Q: What does binary-encounter-Bethe (BEB) theory on Hartree-Fock orbitals with an ωB97M-V threshold give for gaseous ClF5 (name: chlorine pentafluoride) (remark: not checked against measurements)?
A: The rate coefficient for ionization by electron impact (Maxwell–Boltzmann distribution, k_BT_e = 2 eV) is 1.1e-17 m³/s, the rate coefficient for ionization by electron impact (Maxwell–Boltzmann distribution, k_BT_e = 3 eV) is 1.8e-16 m³/s, the rate coefficient for ionization by electron impact (Maxwell–Boltzmann distribution, k_BT_e = 5 eV) is 2.4e-15 m³/s and the rate coefficient for ionization by electron impact (Maxwell–Boltzmann distribution, k_BT_e = 10 eV) is 2.3e-14 m³/s.

Task: estimate the PBEsol on r2SCAN geometries result for 1/6[11-2](111) slip in intermetallic Pt3Ti (Pm-3m) (between atomic planes 2.26 Å apart) (remark: not checked against measurements).
Answer: generalised stacking fault energy at complete slip, with relaxation restricted to the normal direction 593 mJ/m²